Computed values

HSE06 ΔSCF on r²SCAN geometries predicts that the Sn(Ga)-Cu(Ga) complex in ZB AsGa (charge -1, atom: Cu with 4 As at 2.35 Å, part of the defect) (remark: such values missed their lab check, which had only other elements; one k-point can split like atoms by about 0.3 eV) has a core-level Cu 2p binding-energy shift (relative to Cu on Ga's site at charge -2) of 0.32 eV.